Simulation summary

Compound & System & Functional & Remark & Initial-state O 1s binding-energy shift (relative to its element's mean in the defect-free film) [eV] & Initial-state O 1s binding-energy shift (relative to the same atom without the defect) [eV] \\
\hline
non-crystalline In–Ga–Zn oxide with [In]:[Ga]:[Zn] = 3:2:1 & O atom (bonded to 3 In and 1 Ga; 3.21 Å from the defect) at an O vacancy (charge +2; the missing O was bonded to 2 In and 1 Ga; nearest metals In at 2.0 Å, In at 2.4 Å, Ga at 2.6 Å, Ga at 3.0 Å and Ga at 3.4 Å) & r²SCAN & not checked against measurements; a learned potential made the glass; without the cell's charged background, about 0.2 eV higher per unit of positive charge; with the core hole its sign may differ & 0.22 & -0.09 \\